Calculated properties

PET-OMat-S (machine-learned potential) gives Sc4SiPS2 (Cmme) a formation energy from the elements of -1.53 eV per atom.
DFT (PBEsol) gives BaPd₄O₈ (R-3m) a formation energy from the elements of -0.81 eV per atom.